First-principles data

Task: estimate the r2SCAN, from the Fermi surface result for ScHf$_{4}$N$_{4}$ in I4/m.
Answer: directionally averaged Drude plasma energy 4.13 eV

Q: What does r2SCAN+rVV10, from the Fermi surface give for ScMnSi in P$\bar{6}$2m?
A: The directionally averaged Drude plasma energy is 1.35 eV.

Task: estimate the r2SCAN, from the Fermi surface result for Hf$_{2}$Ge in I4/mcm.
Answer: directionally averaged Drude plasma energy 3.78 eV

Q: What does r2SCAN, from the Fermi surface give for Ni3RhSi4 in P21/m?
A: The directionally averaged Drude plasma energy is 4.01 eV.

Q: What does r2SCAN, from the Fermi surface give for Nb$_{2}$AuAl$_{3}$ in P6$_{3}$/mmc?
A: The directionally averaged Drude plasma energy is 2.54 eV.

Task: estimate the r2SCAN, from the Fermi surface result for BaPb in Cmcm.
Answer: directionally averaged Drude plasma energy 2.14 eV

Task: estimate the r2SCAN, from the Fermi surface result for YZnGe in P63/mmc.
Answer: directionally averaged Drude plasma energy 2.62 eV

Task: estimate the r2SCAN+rVV10, from the Fermi surface result for InZr$_{4}$Se$_{8}$ in R$\bar{3}$m.
Answer: directionally averaged Drude plasma energy 1.98 eV

Task: estimate the r2SCAN, from the Fermi surface result for Zr$_{4}$CoAg in P4/mmm.
Answer: directionally averaged Drude plasma energy 3.18 eV

Task: estimate the r2SCAN, from the Fermi surface result for NiAs-type TiSb.
Answer: directionally averaged Drude plasma energy 2.10 eV

Task: estimate the r2SCAN, from the Fermi surface result for InWO$_{4}$ in P2/c.
Answer: directionally averaged Drude plasma energy 1.49 eV

Task: estimate the r2SCAN, from the Fermi surface result for Hf$_{3}$Rh in Cmcm.
Answer: directionally averaged Drude plasma energy 2.79 eV

Q: What does r2SCAN, from the Fermi surface give for Cu$_{2}$PSe$_{4}$ in I$\bar{4}$2m?
A: The directionally averaged Drude plasma energy is 2.32 eV.

Task: estimate the r2SCAN, from the Fermi surface result for LaNi$_{2}$Si$_{2}$ in C2/c.
Answer: directionally averaged Drude plasma energy 3.45 eV

Q: What does r2SCAN, from the Fermi surface give for Pd$_{2}$AgBi in Fm$\bar{3}$m?
A: The directionally averaged Drude plasma energy is 5.92 eV.

Q: What does r2SCAN+rVV10, from the Fermi surface give for NbW$_{3}$ in Fm$\bar{3}$m?
A: The directionally averaged Drude plasma energy is 7.08 eV.

Task: estimate the r2SCAN, from the Fermi surface result for Pd$_{4}$InGe in Pnma.
Answer: directionally averaged Drude plasma energy 4.95 eV

Task: estimate the a sum over the Fermi surface (r2SCAN on r2SCAN+D4's structure, without spin-orbit coupling) result for Sb10Te3 in R-3m.
Answer: directionally averaged Drude plasma energy 1.26 eV, ω$_{p}$,min over all directions 0.90 eV, plasma frequency maximized over polarization directions 1.41 eV, a-axis plasma energy ħω_p 1.41 eV, plasma frequency along the b axis 1.41 eV and ħω_p,c 0.90 eV

Task: estimate the r2SCAN, from the Fermi surface result for SrPdTl2 in Cmcm.
Answer: directionally averaged Drude plasma energy 4.45 eV

Task: estimate the r2SCAN, from the Fermi surface result for Sr$_{5}$Ge$_{3}$ in I4/mcm.
Answer: directionally averaged Drude plasma energy 1.17 eV

Task: estimate the r2SCAN, from the Fermi surface result for Pt$_{2}$AgGa in P4/mmm.
Answer: directionally averaged Drude plasma energy 3.30 eV

Q: What does r2SCAN, from the Fermi surface give for SrAg2Ga in Pnma?
A: The directionally averaged Drude plasma energy is 2.62 eV.

Q: What does r2SCAN, from the Fermi surface give for ordered NiGe$_{0.25}$Si$_{0.75}$ in P2$_{1}$/m?
A: The directionally averaged Drude plasma energy is 5.22 eV.

Task: estimate the r2SCAN, from the Fermi surface result for Sc$_{3}$C in R$\bar{3}$m.
Answer: directionally averaged Drude plasma energy 2.00 eV